Calculated properties

Crystal, Space group, Case, Functional, Remark, Conduction-band effective mass [m_e], measured
Ca2 Ge1 O6 Ti1, P4/mmm, -, DFT (PBEsol), doubtful, 0.56, -
O5 S1 Sr2, C2/m, -, SCAN, -, 0.52, -
Ge1 I3 Tl1, P21/m, -, DFT-LDA, -, 0.33, -
α-Ga4GeO8, C2/m, -, BLYP, -, 0.22, -
Cs2AgSbBr6 double perovskite, Fm-3m, -, r2SCAN meta-GGA, -, 0.28, -
In1 O6 Sr2 Ta1, P4/mmm, -, DFT (PBE), doubtful, 0.46, -
ordered Hf0.75Zr0.25Se2, C2/m, (100) plane strained biaxially by +2%, PBE+D3(BJ), doubtful: the gap is so narrow that the bands may be inverted, 0.48, -
Ga5PAs4, R3m, +0.5% biaxial strain in the (0001) plane, DFT (PBEsol), -, 0.04, -
CsKAgScCl6, P4/nmm, -, DFT (PBEsol), doubtful, 2.52, -
O4 Sn1 Zn2, Pbam, -, RPBE, -, 0.16, O4 Sn1 Zn2 (Fd-3m): electron mass 0.23 m_e
gamma-WO3, -, -, DFT (PBE), doubtful: the cell's symmetry or starting geometry may have kept it from a lower structure, 0.35, "electron mass 0.9 m_e (298 K, approximate value)"
ordered In0.25Ga0.75Se, Cm, -, GLLB-SC, -, 0.14, -